DFT results

Q: What does r²SCAN+U give for La7Mo7O30 (space group R-3, no. 148)?
A: The hole mass (along c) is 19 m_e.

Q: What does r²SCAN+U+rVV10 give for C8H13BaCoNO10 (space group P-1, no. 2)?
A: The hole mass (at 17° from [01−1]) is 4.9 m_e, the hole mass (at 12° from [1−1−1]) is 7.1 m_e and the hole mass (at 13° from a) is 15 m_e.

Task: estimate the r2SCAN result for CsEu(CO3)2 (space group C2/c, no. 15).
Answer: hole mass (at 9° from a) 2.6 m_e, hole mass (along b) 6.9 m_e and hole mass (at 9° from the normal to the ab plane) 7.8 m_e

Task: estimate the r²SCAN+rVV10 result for LaCuTeS (space group R-3m, no. 166).
Answer: hole mass (in the ab plane) 0.56 m_e and hole mass (along c) 12 m_e

Task: estimate the r²SCAN+U result for PtCrSbO6 (space group P42nm, no. 102).
Answer: hole mass (in the ab plane) 5.7 m_e and hole mass (along c) 22 m_e

Q: What does r²SCAN+U give for CrWF6 (space group R-3, no. 148)?
A: The hole mass (in the ab plane) is 9.0 m_e and the hole mass (along c) is 5.8 m_e.

Task: estimate the r²SCAN+U result for BaV10O17 (space group C2/c, no. 15).
Answer: hole mass (along b) 14 m_e and hole mass (at 16° from the normal to the bc plane) 24 m_e

Task: estimate the r2SCAN result for Ba3Sc2AmO9 (space group P-3m1, no. 164).
Answer: hole mass (in the ab plane) 2.5 m_e and hole mass (along c) 4.4 m_e

Task: estimate the r²SCAN+rVV10 result for Rb2Pm2HfSe6 (space group C2/m, no. 12).
Answer: hole mass (along b) 0.44 m_e, hole mass (along a) 0.55 m_e and hole mass (normal to the ab plane) 11 m_e

Task: estimate the r2SCAN result for BaPuO2N (space group P4/mmm).
Answer: hole mass (in the ab plane) 1.9 m_e and hole mass (along c) 5.4 m_e

Task: estimate the r²SCAN+rVV10 result for Tl2TcI4Cl2 (space group C2/m, no. 12).
Answer: hole mass (along b) 0.54 m_e and hole mass (along c) 0.66 m_e

Task: estimate the r²SCAN+rVV10 result for KBa4Bi3O (space group I4/mcm, no. 140).
Answer: hole mass (in the ab plane) 2.3 m_e and hole mass (along c) 14 m_e

Q: What does r2SCAN give for Na2ZrSiO5 (space group P21/c, no. 14)?
A: The hole mass (along b) is 0.55 m_e.

Task: estimate the r²SCAN+rVV10 result for C10H10BrNO3S (space group P-1, no. 2).
Answer: hole mass (at 5° from [1−10]) 7.3 m_e and hole mass (at 12° from the normal to the ab plane) 21 m_e

Task: estimate the r2SCAN result for Na15SnGe8P (space group Cmcm).
Answer: hole mass (along c) 0.11 m_e, hole mass (along a) 2.4 m_e and hole mass (along b) 3.2 m_e

Q: What does r²SCAN+rVV10 give for La3CuSe6 (space group P21/m)?
A: The hole mass (along b) is 0.41 m_e, the hole mass (at 4° from the normal to the ab plane) is 2.1 m_e and the hole mass (at 4° from a) is 12 m_e.

Task: estimate the r²SCAN+rVV10 result for Fr2SnAs2S6 (space group P-3m1, no. 164).
Answer: hole mass (in the ab plane) 0.62 m_e and hole mass (along c) 28 m_e

Task: estimate the r²SCAN+rVV10 result for KSc5Se8 (space group C2/m, no. 12).
Answer: hole mass (along b) 0.33 m_e, hole mass (normal to the bc plane) 0.54 m_e and hole mass (along c) 2.0 m_e

Q: What does r²SCAN+rVV10 give for K2SnSb2Se6 (space group P-3, no. 147)?
A: The hole mass (in the ab plane) is 0.79 m_e and the hole mass (along c) is 5.1 m_e.

Q: What does r2SCAN give for Ce2ThO6 (space group I4/mmm)?
A: The hole mass (in the ab plane) is 1.4 m_e and the hole mass (along c) is 4.9 m_e.

Q: What does r²SCAN+rVV10 give for RbBaNbSe4 (space group P21/m)?
A: The hole mass (along b) is 0.52 m_e, the hole mass (at 19° from a) is 2.6 m_e and the hole mass (at 19° from the normal to the ab plane) is 16 m_e.

Task: estimate the r²SCAN+rVV10 result for K2Pb2Te2S (space group C2/m).
Answer: hole mass (at 14° from the normal to the bc plane) 0.20 m_e, hole mass (along b) 0.87 m_e and hole mass (at 14° from c) 2.6 m_e

Q: What does r²SCAN+rVV10 give for K2Hf(OH)6 (space group R-3, no. 148)?
A: The hole mass (in the ab plane) is 7.0 m_e and the hole mass (along c) is 8.0 m_e.

Q: What does r²SCAN+rVV10 give for K4OIBr (space group I4mm, no. 107)?
A: The hole mass (in the ab plane) is 1.3 m_e.